compound; symmetry; system; method; remark; result; experiment
Co3 Mn1 Ni2 Pt2; P-4m2, tetragonal; -; DFT-LDA; -; "electronic density of states near the Fermi level (within about 0.2 eV) 1.220 states/eV per atom; spin polarization near E_F -20.92 %; highest spin magnetic moment among all atomic sites 3.200 μ_B"; -
Mn1 Pt2 Se6; C2/m, monoclinic; ferromagnetic (001) sheets with alternating magnetization; HSE06 hybrid DFT; -; net magnetic moment μ 0.00 μB/atom; -
orthorhombic WO3; Pbcn, orthorhombic; -3% biaxial (001) strain at constant perpendicular cell length; DFT (PBEsol); -; electron effective mass 0.37 m0; unstrained WO3 (P21/c): electron mass = 0.9 m_e (298 K, approximate value)
beta-Si3N4; P63/m; -2.4% uniaxial strain along [0001], other dimensions held; r²SCAN+rVV10; -; electron effective mass 0.67 m0; Si3N4 (amorphous): electron mass = 0.5 m_e (film, approximate value)
Ca2MgAg4Zn3; P-4m2; -; DFT (PBEsol); -; bulk modulus K 63 GPa; -
K2LiCrH6; P-3m1; -; WC; without LO-TO splitting; highest Γ-point phonon frequency 1518 1/cm; -
C5H4N2O3Se2; P-1; -; HSE06+D3; -; computed E_g (direct) 3.363 eV; -
Al3 As2 Sb1; P-3m1, trigonal; P-3m1 atomic arrangement with 17% mixed pairs; DFT (PBEsol); -; "electronic density of states near the Fermi level (within about 0.4 eV) 0.330 states/eV per atom; E_rel (reference: P-3m1 ordering, 33% unlike pairs) 8.023 meV/atom"; -